Calculated properties

HSE06 on r2SCAN geometries predicts that an O atom (bonded to 1 In and 2 Ga; 3.18 Å from the defect) at an O vacancy (charge 0; the missing O was bonded to 2 In and 1 Ga; nearest metals In at 1.5 Å, Ga at 1.7 Å, In at 2.5 Å, Zn at 3.2 Å and In at 3.5 Å) in a-InGaZnO$_4$ (low density, 5.53 g/cc) (remark: such values missed their lab check; a learned potential made the glass) has a ¹⁷O QCC (C_Q) of 5.41 MHz.